Simulation summary

[DFT-LDA] nickel digermanide in Fm-3m, cubic, neutral Ge on the Ni site (GeNi), 24-atom supercell: average DOS within approximately ±0.4 eV of the Fermi level = 0.394 states/eV per atom